Simulation summary

## Ti3WCo2 in P4/mmm, neutral Co vacancy (VCo), 24-atom supercell, referenced to the pure elements
r2SCAN results
ΔE_f: 1.67 eV